At the DFT-r2SCAN level, Na2LiAgAu2C6 [C2, No. 5] shows a mean electronic relative permittivity of 4.046 and a long-wavelength refractive index (mean over directions) of 2.012.

According to DFT-r2SCAN, Hf2ZrSeS5 [Cm] has a mean electronic relative permittivity of 9.065 and a long-wavelength refractive index (mean over directions) of 3.011.